First-principles data

- Hf₂ZrFe₄Ge₄ (Immm): PBEsol+DMFT calculated E_gap 0.00 eV
- LaAlS₃ (R3̄c), uniaxial strain ∥ [11̄00]: +3%: MN15 (remark: doubtful: the cells may differ in a second way, such as a distortion that only some of them made, so their differences needn't come from the stated change) calculated E_g (direct) 4.129 eV
- Pt₄Ag₃Sn (I4/mmm), (110) biaxial strain, ε = +2.4%: DFT-HSE06 calculated E_gap 0.00 eV
- Sn₅S₂Se₂Te (R3m), (101̄0) biaxial strain, ε = +1.6%: DFT-HSE06 length of lattice vector c 53.99 Å, ρ_calc 5.611 g/cm^3, mean nearest-neighbour (NN) spacing 2.833 Å, shortest S–X distance (X in the first shell) 2.742 Å, longest S–neighbour distance in the first coordination sphere 3.191 Å, out-of-plane strain normal to (101̄0) -1.157 %
- LuCdSn2 (P4/nmm): PET-OMAD-S (machine-learned potential) V/N 23.4 Å³ per atom
- CoPdSi₄ (R3̄m), at the lattice parameters of RuPdSi₄: DFT-r2SCAN mean nearest-neighbour (NN) spacing 2.383 Å, average Co-site bond length (8 nearest neighbors) 2.398 Å
- ordered MoS₀.₅Se₁.₅ (P3m1), (0001) biaxial strain, ε = -1.5%: rev-vdW-DF2 lowest optical-branch frequency at the BZ center (negative for an imaginary mode) 27.71 1/cm
- TiV₄Nb (F4̄3m): DFT-PBEsol electronic density of states near the Fermi level (within about 0.2 eV) 1.821 states/eV per atom, arithmetic mean of the Voigt and Reuss shear moduli 20.34 GPa, Hill-averaged Young's modulus 58.80 GPa, elastic stiffness constant C11 206.9 GPa, elastic stiffness constant C12 165.3 GPa, elastic stiffness constant C44 20.06 GPa